Computed values

| formula | case | theory | remark | result |
|---|---|---|---|---|
| bond scission in adsorbed Si2Cl6 to give 2 SiCl3* on the Co/Si-terminated surface of CoSi2(110) | - | harmonic transition-state theory on optB88-vdW//rev-vdW-DF2 | the same calculation in rev-vdW-DF2 missed its lab check on barriers; DFT didn't follow the whole path | log10(k_f/s⁻¹) at 200 °C 7.7; log10(k_f/s⁻¹) at 300 °C 8.4; log10(k_f/s⁻¹) at 400 °C 9.0; log10 of the site-normalized backward rate constant in s⁻¹ at unit coverages, 300 °C -4.3; log₁₀ of the surface reaction probability per collision from the gas phase at 300 °C -2.5 |
| H loss from SiH4* to form SiH3* and H* on the Si-terminated (112) facet of tetragonal-phase WSi2 already carrying 14.5 Si adatoms per nm² | slab area 1.24 × 10⁻¹⁴ cm² per cell | harmonic transition-state theory on optB88-vdW//rev-vdW-DF2 | the same calculation in rev-vdW-DF2 missed its lab check on clean surfaces' barriers; the surface itself rearranges; the layer rearranges into a lower form than its reference; an adsorbed state may be short-lived; the search may have missed a lower arrangement of the layer | log10(k_f/s⁻¹) at 200 °C 6.9; log10(k_f/s⁻¹) at 300 °C 7.6; log10(k_f/s⁻¹) at 400 °C 8.1 |
| fragmentation of adsorbed Al(C2H5)Cl into AlCl and C2H5 adspecies on Al-terminated NiAl(100) | - | harmonic transition-state theory on r²SCAN+rVV10//rev-vdW-DF2 | the same calculation in rev-vdW-DF2 missed its lab check on barriers | log10(k_f/s⁻¹) at 200 °C 8.2; log10(k_f/s⁻¹) at 300 °C 8.9; log10(k_f/s⁻¹) at 400 °C 9.4; log10 of the site-normalized backward rate constant in s⁻¹ at unit coverages, 300 °C 4.0 |
| formation of CH2C(O)CHCCH* and H* from adsorbed CH3C(O)CHCCH on (010)-oriented ScSi with Sc/Si surface termination (Miller indices for c < a < b) | - | harmonic transition-state theory on optB88-vdW//rev-vdW-DF2 | the same calculation in rev-vdW-DF2 missed its lab check on barriers | log10(k_f/s⁻¹) at 200 °C 2.8; log10(k_f/s⁻¹) at 300 °C 4.4; log10(k_f/s⁻¹) at 400 °C 5.5; log10 of the site-normalized backward rate constant in s⁻¹ at unit coverages, 300 °C 4.9 |
| CH3CH2I* → CH2CH2I* + H* on Ru(0001) precovered with 4.9 I/nm² | slab area 1.02 × 10⁻¹⁴ cm² per cell | harmonic transition-state theory on RPBE//rev-vdW-DF2 | the reactant is unbound in this method, so this means little | log10(k_f/s⁻¹) at 200 °C -3.4; log10(k_f/s⁻¹) at 300 °C -0.7; log10(k_f/s⁻¹) at 400 °C 1.3 |
| SiH3CH3* dissociation into SiH2CH3* and H* on Si-terminated TaSi2(10-12) with 9.2 preadsorbed Cl atoms per nm² | slab area 1.53 × 10⁻¹⁴ cm² per cell | harmonic transition-state theory on optB88-vdW//rev-vdW-DF2 | the same calculation in rev-vdW-DF2 missed its lab check on clean surfaces' barriers; the surface itself rearranges; the layer has a lower arrangement that the search missed; the layer rearranges into a higher form than its reference, and a lower one may exist; may include a further rebuilding of the surface; the layer is metastable | log10(k_f/s⁻¹) at 200 °C -1.3; log10(k_f/s⁻¹) at 300 °C 0.7; log10(k_f/s⁻¹) at 400 °C 2.1 |
| reaction Ir(EtCp)(chd)* + O* → Ir(EtCp)* + cyclo[CH(O)CHCH2CH2CHCH]* on Ir(211) precovered with 7.7 O per nm² | 1.82 nm² cell, chd: 1,3-cyclohexadiene | harmonic transition-state theory on rev-vdW-DF2 | this method missed its lab check on clean surfaces' barriers; an adsorbate's ring lies on the surface, and has nearly left its metal; the barrier may be too high, as the path starts above the reactants' lowest state; the path may rise further; only an estimate, as no saddle converged; may be too fast, as any rise to the separated fragments isn't counted; further bonds break past the saddle | log₁₀(k_1/s⁻¹), forward step, per site with θ = 1 for each adsorbed reactant, T = 200 °C -16.9; log₁₀(k_1/s⁻¹), forward step, per site with θ = 1 for each adsorbed reactant, T = 300 °C -11.1; log₁₀(k_1/s⁻¹), forward step, per site with θ = 1 for each adsorbed reactant, T = 400 °C -7.0 |
| reaction Al(Me-amd)I* → Al(Me-amd)* + I* on Al-terminated Ni2Al3(10-11) | Me-amd: N,N'-dimethylacetamidinate | harmonic transition-state theory on rev-vdW-DF2 | this method missed its lab check on barriers | log10(k_f/s⁻¹) at 200 °C 8.2; log10(k_f/s⁻¹) at 300 °C 9.0; log10(k_f/s⁻¹) at 400 °C 9.5; log10 of the site-normalized backward rate constant in s⁻¹ at unit coverages, 300 °C 8.8 |
| HI* + O* → OH* + I* step on the Si-terminated (110) facet of Mo5Si3 | - | harmonic transition-state theory on RPBE//rev-vdW-DF2 | - | log₁₀(k_1/s⁻¹), forward step, per site with θ = 1 for each adsorbed reactant, T = 200 °C 9.8; log₁₀(k_1/s⁻¹), forward step, per site with θ = 1 for each adsorbed reactant, T = 300 °C 10.3; log₁₀(k_1/s⁻¹), forward step, per site with θ = 1 for each adsorbed reactant, T = 400 °C 10.7; log10 of the site-normalized backward rate constant in s⁻¹ at unit coverages, 300 °C -0.8 |
| step MoCl5* + Al* → MoCl4* + AlCl* on Mo(110) with a preadsorbed Al coverage of 14.3 nm⁻² | slab area 1.12 × 10⁻¹⁴ cm² per cell | harmonic transition-state theory on optB88-vdW//rev-vdW-DF2 | the same calculation in rev-vdW-DF2 missed its lab check on clean surfaces' barriers; it may split as it lands; a lower path, on which other bonds change too, may exist; may be too fast, as any rise to the separated fragments isn't counted | log₁₀(k_1/s⁻¹), forward step, per site with θ = 1 for each adsorbed reactant, T = 200 °C 5.8; log₁₀(k_1/s⁻¹), forward step, per site with θ = 1 for each adsorbed reactant, T = 300 °C 7.2; log₁₀(k_1/s⁻¹), forward step, per site with θ = 1 for each adsorbed reactant, T = 400 °C 8.1 |
| the reaction cyclo[CCHCHCHCH]* → cyclo[CCCHCHCH]* + H* on Al/Cu-terminated η2-CuAl(001) (axes b < c < a) | - | harmonic transition-state theory on rev-vdW-DF2 | this method missed its lab check on barriers | log10(k_f/s⁻¹) at 200 °C -4.1; log10(k_f/s⁻¹) at 300 °C -1.1; log10(k_f/s⁻¹) at 400 °C 1.0; log10 of the site-normalized backward rate constant in s⁻¹ at unit coverages, 300 °C 1.2 |
| Pt(CH3)2(CO)(a) → Pt(CH3)(CO)(a) + CH3(a) on the platinum (111) surface | - | harmonic transition-state theory on RPBE//rev-vdW-DF2 | - | log10(k_f/s⁻¹) at 200 °C 5.8; log10(k_f/s⁻¹) at 300 °C 7.0; log10(k_f/s⁻¹) at 400 °C 7.8; log10 of the site-normalized backward rate constant in s⁻¹ at unit coverages, 300 °C 4.2 |
| *WBr5 + *B → *WBr4 + *BBr on W(110) | - | harmonic transition-state theory on rev-vdW-DF2 | this method missed its lab check on barriers; close to its periodic image, so may depend on the cell's size; the path's real top is probably higher; only an estimate, as no saddle converged; further bonds break past the saddle | log₁₀(k_1/s⁻¹), forward step, per site with θ = 1 for each adsorbed reactant, T = 200 °C 8.5; log₁₀(k_1/s⁻¹), forward step, per site with θ = 1 for each adsorbed reactant, T = 300 °C 9.3; log₁₀(k_1/s⁻¹), forward step, per site with θ = 1 for each adsorbed reactant, T = 400 °C 9.8; log10 of the site-normalized backward rate constant in s⁻¹ at unit coverages, 300 °C 5.4 |
| the reaction CHCHCHCHCCH* → CHCHCH* + CHCCH* on Hf/N-terminated HfN(100) | - | harmonic transition-state theory on rev-vdW-DF2 | this method missed its lab check on barriers | log10(k_f/s⁻¹) at 200 °C 0.0; log10(k_f/s⁻¹) at 300 °C 2.4; log10(k_f/s⁻¹) at 400 °C 4.0; log10 of the site-normalized backward rate constant in s⁻¹ at unit coverages, 300 °C 5.8 |
| reaction CH2C* → CH2* + C* on Al/Cu-terminated θ-CuAl2(101) | - | harmonic transition-state theory on rev-vdW-DF2 | this method missed its lab check on barriers; the surface itself rearranges | log10(k_f/s⁻¹) at 200 °C -3.6; log10(k_f/s⁻¹) at 300 °C -0.6; log10(k_f/s⁻¹) at 400 °C 1.4; log10 of the site-normalized backward rate constant in s⁻¹ at unit coverages, 300 °C 2.7 |
| the reaction Ti(CH3)* + H* → Ti* + CH4* on Si/Ti-terminated C54-TiSi2(131) (axes a < b < c) | - | harmonic transition-state theory on rev-vdW-DF2 | this method missed its lab check on barriers; the saddle is only one stage's, and another may be higher; DFT didn't follow the whole path | log₁₀(k_1/s⁻¹), forward step, per site with θ = 1 for each adsorbed reactant, T = 200 °C 4.1; log₁₀(k_1/s⁻¹), forward step, per site with θ = 1 for each adsorbed reactant, T = 300 °C 5.7; log₁₀(k_1/s⁻¹), forward step, per site with θ = 1 for each adsorbed reactant, T = 400 °C 6.9; log10 of the site-normalized backward rate constant in s⁻¹ at unit coverages, 300 °C 6.9 |